First-principles data

formula; case; method; remark; result
otherwise H-terminated Si(110); reaction SiH3CH3(g) → SiH3* + CH3* (dissociative adsorption) at two top atoms that surface each other across a trough (bare Si and bare Si), lateral cell area of 1.25 nm²; r2SCAN+rVV10; this method missed its lab check on barriers; "activation barrier (from the adsorbed state) 0.63 eV; transition-state energy (relative to the separated reactants) 0.39 eV; reverse barrier 2.60 eV; overall barrier (largest rise from any state to a later one) 0.63 eV"
amorphous SiO2 with 4.1 OH per nm²; "etch step (*O)SiCl3 + HF(g) → *OH + SiCl3F(g) (HF breaking the last Si-O back bond; once the site has reacted with 2 HCl), at the Si that starts bonded to O at 1.61, Cl at 2.01, Cl at 2.03 and Cl at 2.04 Å, whose 1.61 Å bond breaks, 1.45 nm² cell"; RPBE//r2SCAN+rVV10; "r2SCAN+rVV10 missed its lab check on barriers; one patch of a glass that a learned potential made; one site of one small amorphous model; the surface is metastable, as it has a lower form"; "activation barrier (from the adsorbed state) 1.61 eV; transition-state energy (relative to the separated reactants) 1.31 eV; reverse barrier (from the adsorbed products) 1.68 eV"